With HISS + transition-state theory with a kT/h prefactor, we obtain for a regular Hf–O bond near the HfO₂/Si(001) interface (1.7 Å into the amorphous HfO2 from interface 1, the upper (001) face of Si against HfO2, total charge 0, reaction: Hf-O + NH3 → Hf-NH2 + H-O) (remark: one path at one site in one model; the bonds that change differ from those named; not checked against measurements) a common logarithm of the forward rate coefficient in s⁻¹, with zero-point correction, at 125 °C of -5.2, a common logarithm of the forward rate coefficient in s⁻¹, with zero-point correction, at 400 °C of 2.4, a zero-point-corrected log10 of the reverse reaction rate in s⁻¹ at 125 °C of 7.9 and a zero-point-corrected log10 of the reverse reaction rate in s⁻¹ at 400 °C of 10.2.

Calculations on an O vacancy near the interface of amorphous La2O3 on amorphous HfO2 (1.2 Å into the amorphous La2O3 from interface 1, total charge +1, reaction: H in the O vacancy → the vacancy + H on a nearby anion) with HSE06 + transition-state theory with a kT/h prefactor (remark: one path at one site in one model; an end point may not be fully relaxed; may include a change elsewhere in the stack; the path dips below its start; not checked against measurements) yield a common logarithm of the forward rate coefficient in s⁻¹, with zero-point correction, at 125 °C of -19.9 and a common logarithm of the forward rate coefficient in s⁻¹, with zero-point correction, at 400 °C of -6.3.

With LC-ωPBE + transition-state theory with a kT/h prefactor, we obtain for a silicon dangling bond back-bonded to three O atoms near the interface of nitrided SiO₂ on Si₀.₇₅Ge₀.₂₅(110) strained to the Si lattice (6.1 Å into the amorphous SiO2 from interface 1, total charge 0, reaction: Si• + HF → Si-F + H) (remark: one path at one site in one model; the released atom ends up bonded, not free; the reactants have a lower arrangement; not checked against measurements) a common logarithm of the forward rate coefficient in s⁻¹, with zero-point correction, at 125 °C of 3.0 and a common logarithm of the forward rate coefficient in s⁻¹, with zero-point correction, at 400 °C of 7.3.

With r2SCAN + transition-state theory with a kT/h prefactor, we obtain for an O vacancy near the interface of nitrided SiO2 on the polar faces of 4H-SiC (5.6 Å into the amorphous SiO2 from interface 1, the Si face, (0001), of 4H-SiC against nitrided SiO2, total charge 0, reaction: Si-Si + H2O → Si-OH + H-Si) (remark: one path at one site in one model; may include a change elsewhere in the stack; not checked against measurements) a common logarithm of the forward rate coefficient in s⁻¹, with zero-point correction, at 125 °C of -0.5, a common logarithm of the forward rate coefficient in s⁻¹, with zero-point correction, at 400 °C of 5.2, a zero-point-corrected log10 of the reverse reaction rate in s⁻¹ at 125 °C of -31.3 and a zero-point-corrected log10 of the reverse reaction rate in s⁻¹ at 400 °C of -13.0.